DFT results

Crystal	Symmetry	Case	Theory	Surface energy σ [J m⁻²]
Fe5Co2	R-3m, #166	(10-17) surface plane	r2SCAN	2.7
SrLaNi8B2	P6/mmm, #191	(10-10) surface plane, NM calculation	LDA	2.0
Ti6ZnSn	P-6m2, #187	(20-21) surface plane	r2SCAN	1.7
HoTe3	Cmcm	(010) surface	r2SCAN+D3	0.2